- low-density a-InGaZnO4 model with ρ = 4.75 g·cm⁻³, In atom (bonded to 5 O; 3.95 Å from the defect) at an O vacancy (charge 0; the missing O was bonded to 1 In, 1 Ga and 1 Zn; nearest metals In at 1.7 Å, Ga at 1.7 Å, Zn at 2.4 Å, Ga at 3.0 Å and Zn at 3.7 Å): HSE06 on r²SCAN geometries (remark: such values missed their lab check, which had only other elements; a learned potential made the glass) C_Q (e²qQ/h) of ¹¹⁵In 371 MHz